- TiTa₃C₃Si [R3m, no. 160]: MACE-MPA-0 (machine-learned potential) (remark: without LO-TO splitting) top zone-centre optical mode 635 cm-1
- Ti₂W₂C₃ [R3̄m, no. 166]: PET-OMat-S (machine-learned potential) (remark: without LO-TO splitting) top zone-centre optical mode 671 cm-1
- MgIn₂Se₂S₂ [C2, no. 5]: MACE-MPA-0+D3(BJ) (machine-learned potential) (remark: without LO-TO splitting) top zone-centre optical mode 334 cm-1
- CdHg₂S₂Se [R3m, no. 160]: r2SCAN (remark: without LO-TO splitting) top zone-centre optical mode 281 cm-1
- AlGeP [P3m1, no. 156]: PET-OMat-S (machine-learned potential) (remark: without LO-TO splitting) top zone-centre optical mode 425 cm-1
- TiAg2Al [P4/mmm]: EAM (force field) (remark: doubtful: it relaxed to a cell whose proportions differ from the given one's by over 8%; without LO-TO splitting) top zone-centre optical mode 243 cm-1
- Ga₄AlP₃As₂ [Imm2, no. 44]: PET-OMAD-S (machine-learned potential) (remark: without LO-TO splitting) top zone-centre optical mode 424 cm-1
- In2Al4Sb3As3 [P3m1]: PET-OMat-S (machine-learned potential) (remark: without LO-TO splitting) top zone-centre optical mode 332 cm-1